AlPSe4 (P222)
functional: r2SCAN+rVV10 shifted to the HSE06 gap
static index of refraction (electronic only): 2.31
electronic contribution to the dielectric constant: 5.35
index of refraction n for 589 nm light: 2.45
zero-frequency electronic birefringence Δn(0): 0.124
589 nm birefringence: 0.124
direct optical absorption onset E_onset at 1 μm⁻¹: 2.74 eV

indium aluminum fluoride (InAlF6) (C2/m, monoclinic)
functional: r2SCAN+rVV10
b-axis hole effective mass: 3.0 m_0
m_h at 14° to the (001) plane normal: 5.5 m_0
effective hole mass along a direction 14° from the a axis: 12 m_0

K3Na2TlBr6 (C2/m)
functional: r2SCAN+rVV10
hull distance: 26 meV per atom
energy of cohesion: 3.08 eV/atom
crystal density: 3.65 g/cm^3
formation energy per atom including spin-orbit coupling: -1.706 eV/atom

strontium chromium thorium nitride (SrCrThN4) (P2_1/m, monoclinic)
functional: r2SCAN meta-GGA
Cr quadrupolar coupling magnitude: 17.9 MHz
highest-frequency Cr NQR line: 8.95 MHz
V_zz at the Th nucleus: 30.8 ×10²¹ V/m²
quadrupole asymmetry parameter for thorium: 0.60
Th quadrupolar coupling magnitude: 2318 MHz
highest-frequency Th NQR line: 655 MHz